Pb4S2TeSe, sheet by r²SCAN (remark: doubtful) -> CBM depth below vacuum 2.82 eV
HfTiS2Se2, sheet by GGA-PBEsol (remark: doubtful) -> CBM depth below vacuum 5.50 eV
orthorhombic Pb4CdS5 [#71], (100) surface, 4.1 Å thick film by vdW-DF2 (remark: doubtful: the cells may differ in a second way, such as a distortion that only some of them made, so their differences needn't come from the stated change) -> CBM depth below vacuum 3.66 eV
monoclinic barium diazide [#11], (010) surface, 10.8 Å thick film by GGA-PBEsol -> CBM depth below vacuum 1.50 eV